DFT results

Calculations on the (111) Ti₂GeH surface [I4/mcm, #140] with DFT-r2SCAN yield a vacuum work function of 3.78 eV.

With r2SCAN+rVV10, we obtain for the (11-23) surface of Rb3Ga2As2 [R-3m] a vacuum work function of 1.98 eV.

Calculations on the (101) surface of HfSb2 [P4/nmm] with r2SCAN+rVV10 yield a vacuum work function of 4.75 eV.

With DFT-r2SCAN, we obtain for the (211) Cu3Au-type ScIr₃ surface a vacuum work function of 4.37 eV.

Calculations on the (011) surface of HoCd3Pb [Imma] with DFT-r2SCAN yield a vacuum work function of 4.18 eV.

Calculations on the (20-1) surface of Hf4CuSi4 [C2/m] with DFT-r2SCAN yield a vacuum work function of 4.49 eV.

With r2SCAN+rVV10, we obtain for the (310) Sc₅SbTe₄ surface [I4/m, #87] a vacuum work function of 3.25 eV.

With r2SCAN+rVV10, we obtain for the (112) D022 niobium trialuminide surface a vacuum work function of 4.36 eV.

Calculations on the (130) Th₃Cd₂C surface [Cmmm, #65] with DFT-r2SCAN yield a vacuum work function of 3.09 eV.

Calculations on the (001) Sr₂Cu₂In surface [Immm, #71] with DFT-r2SCAN yield a vacuum work function of 2.15 eV.

Calculations on the (331) L21 Co₂FeGa surface with DFT-r2SCAN yield a vacuum work function of 4.39 eV.

Calculations on the (102) BaMg₄Ag surface [Pmma, #51] with DFT-r2SCAN yield a vacuum work function of 2.91 eV.